First-principles data

trigonal Mg1 O2 S6 Zn7 (P3m1, No. 156) | PBEsol | formation energy -1.03 eV per atom